Calculated properties

1. NaKTl2Br4 (space group Cmmm, No. 65): GGA-PBEsol (remark: doubtful) average electron effective mass 0.30 mₑ
2. LaAuGa6 (space group P4/mmm, No. 123), 5 GPa: TM DOS near E_F (about ±0.2 eV) 0.241 states/eV per atom
3. Mg3Sc4Zr (space group P4/mmm, No. 123): GGA-PBEsol electrical resistivity at 300 K 50.4 micro-ohm cm
4. RbAgSe (space group P4/nmm, No. 129): HSE06 hybrid DFT computed bandgap 1.39 eV
5. YNi2Zn3 (space group P6/mmm, No. 191): r2SCAN meta-GGA DOS near E_F (about ±0.2 eV) 0.603 states/eV per atom, free-carrier plasma energy averaged over all directions 5.705 eV, unscreened plasma energy in the basal plane 4.924 eV, intraband plasma energy for polarisation parallel to the c axis 7.010 eV, directionally averaged resistivity–mean free path product 9.285 10⁻¹⁶ Ω m², in-plane ρλ product 11.72 10⁻¹⁶ Ω m²
6. Pd5InAs (space group P4/mmm): PET-MAD-S 1.6 (machine-learned potential) ΔE_f -0.53 eV per atom
7. Mg4GeSe5 (space group I4/m, No. 87): HISS bulk elastic modulus 68 GPa
8. delta-TiN, +1% biaxial strain parallel to (111): MEAM (force field) (remark: without LO-TO splitting) highest-frequency Γ mode without LO–TO splitting 535 1/cm